Computed values

GGA-PBEsol run on GaAg2Ca [R-3m, rhombohedral], (10-10) face, 5.2 Å thick film finished: work function = 3.31 eV
WC run on Hf3Zn2 [P4/mmm], (110) surface, 9.1 Å film finished: work function = 3.69 eV
r²SCAN run on Bi2Ti [Fddd, orthorhombic], (100) face, 8.6 Å thick film finished: work function = 4.23 eV
MGGAC run on MgSrGe3 [Cmcm, orthorhombic], (001) face, 8.1 Å thick film finished: work function = 4.17 eV
HSE run on TiTaAl4 [Cmcm], (010) surface, 18.2 Å film finished: work function = 4.12 eV
PBEsol+SOC run on NiCo2 [I41/amd, tetragonal], (001) face, 10.3 Å thick film finished: work function = 4.76 eV
r²SCAN run on IrB [Pnma], (010) surface, 7.7 Å film finished: work function = 4.99 eV
HSE run on ordered InTe0.4Se0.2S0.4 [R-3m, rhombohedral], (11-20) face, 6.2 Å thick film finished: work function = 4.71 eV
HSE run on HfSc3C2S2 [P3m1, trigonal], (11-20) face, 8.5 Å thick film finished: work function = 3.15 eV
GGA-PBEsol run on RuPt4Pd3 [I4/mmm], (100) surface, 7.7 Å film finished: work function = 5.40 eV
r²SCAN-L run on V2TiN [P4/nmm, tetragonal], (100) face, 9.0 Å thick film finished: work function = 3.50 eV
PBEsol+SOC run on WUC2 [Pnma, orthorhombic], (010) face, 8.0 Å thick film finished: work function = 3.47 eV
HSE run on TiAl5 [C2/m], (010) surface, 12.8 Å film finished: work function = 3.92 eV
HSE run on Ag5Al3 [R3m], (11-20) surface, 7.3 Å film finished: work function = 4.23 eV
PBEsol+SOC run on TlCoCl3 [P63/mmc], (10-10) surface, 5.9 Å film finished: work function = 5.19 eV
GGA-PBEsol run on CoFe3Mn [Imm2, orthorhombic], (010) face, 3.5 Å thick film finished: work function = 4.76 eV